Calculated properties

compound & space group & functional & result & expt. \\
\hline
AgInSnSe4 & I-4 & r2SCAN+rVV10 & crystal density 5.49 g/cc; E$_{hull}$ (compound itself excluded from the hull) 16 meV atom⁻¹; cohesive energy 3.33 eV/atom & - \\
InPS$_{4}$ & I-4 & DFT-LDA & crystal density 3.36 g/cc; E$_{hull}$ (compound itself excluded from the hull) 4 meV atom⁻¹ & density = 3.16 g/cm³ (tetragonal) \\